C14H10Br4FeS9 (P-1) / PET-OMat-S+D3(BJ) (machine-learned potential) / lowest optical phonon at the zone centre (negative if imaginary): 22.63 cm⁻¹